{"compound": "Sr5Rh2Zn5", "space_group": "C2/m", "method": "r2SCAN", "average volume of strontium atoms by Bader partitioning [Å³]": 21.7, "average volume of rhodium atoms by Bader partitioning [Å³]": 29.7, "average volume of zinc atoms by Bader partitioning [Å³]": 31.5}
{"compound": "MgZnAl intermetallic", "space_group": "Pnma", "method": "r2SCAN", "average volume of magnesium atoms by Bader partitioning [Å³]": 6.8, "average volume of zinc atoms by Bader partitioning [Å³]": 29.8, "average volume of aluminum atoms by Bader partitioning [Å³]": 16.1}
{"compound": "Ca2PtGa7 intermetallic", "space_group": "P-4m2", "method": "r2SCAN", "average volume of calcium atoms by Bader partitioning [Å³]": 14.3, "average volume of platinum atoms by Bader partitioning [Å³]": 25.6, "average volume of gallium atoms by Bader partitioning [Å³]": 19.7}
{"compound": "La10In3Te3 (lanthanum indium telluride)", "space_group": "P-62m", "method": "r2SCAN", "average volume of lanthanum atoms by Bader partitioning [Å³]": 29.9, "average volume of indium atoms by Bader partitioning [Å³]": 41.2, "average volume of tellurium atoms by Bader partitioning [Å³]": 39.5}